DFT (PBE) run on ordered Ge2Sn0.5Si0.5N4 [Pm] finished: ΔEf = -0.04 eV per atom